First-principles data

A F–P defect pair (FN–PN) in wurtzite gallium(III) nitride (charge +1, spin 1/2, about C1 symmetry, nucleus: Ga with 4 N at 1.94 to 1.95 Å, 3.14 Å from the atom with the most spin) was studied in HSE06 (remark: this charge is never the stable one), where its e²qQ/h for ⁶⁹Ga equals 5.01 MHz, its asymmetry parameter of the electric-field-gradient (EFG) tensor equals 0.72, its spin-up minus spin-down electron count in the atom's Voronoi cell equals 0.008 electrons, its integrated s spin density inside the atomic PAW sphere equals 0.003 electrons, its p contribution to the site's PAW-sphere spin magnetisation equals 0.004 electrons and its d-projected spin magnetization within the atom's PAW sphere equals 0.002 electrons.
An Os dopant on a Ga site (OsGa) in beta-gallia (C2/m) (charge +2, spin 3/2, on the Ga site with 6 O at a mean 2.00 Å, about Cs symmetry, nucleus: Ga with 6 O at 1.90 to 2.19 Å, 3.14 Å from the atom with the most spin, mean of 2 alike) was studied in PBEsol on HSE06 geometries (remark: the sign means little, as η is near 1), where its e²qQ/h for ⁶⁹Ga equals -14.0 MHz.